| Compound | Space group | Functional | Remark | Magnetic moment [μB/atom] |
|---|---|---|---|---|
| Ag2CdSiS4 | P21 | DFT (r2SCAN) | - | 0.00 |
| Ba6SbO4(AsO4)3 | R3m | DFT (r2SCAN) | - | 0.00 |
| lithium strontium bromide (Li2SrBr4) | P-1 | DFT (r2SCAN) | - | 0.00 |
| Fe8MoO3(PO4)(P2O7)3 | P1 | r2SCAN+U | - | 0.00 |
| magnesium rhodium copper antimonide (Mg2RhCuSb2) | I-42d | r2SCAN+rVV10 | - | 0.00 |
| WPN | P-6m2 | hybrid DFT (HSE06) | - | 0.00 |
| Nb2NSe2 | R-3m | r2SCAN+rVV10 | the magnetic order is undecided | 0.07 |
| ScGeTe3 | R-3 | r2SCAN+rVV10 | - | 0.00 |
| BeSiAs2 | P-4m2 | DFT (r2SCAN) | - | 0.00 |
| SrZr4C4O | P4/nmm | DFT (r2SCAN) | - | 0.00 |
| Hf-Ta compound HfTa | Cmmm | DFT (r2SCAN) | - | 0.00 |
| yttrium tin fluoride (YSnF7) | P21 | rev-vdW-DF2 | - | 0.00 |
| MgNi4As2 | P42/mnm | DFT (r2SCAN) | - | 0.00 |
| ScTi3Pt3AuGe4 | Pmm2 | DFT (r2SCAN) | - | 0.00 |
| strontium hafnium oxide (Sr2HfO4) | Pbam | DFT (r2SCAN) | - | 0.00 |
| magnesium cadmium zinc telluride (MgCdZn2Te4) | I-42m | r2SCAN+rVV10 | - | 0.00 |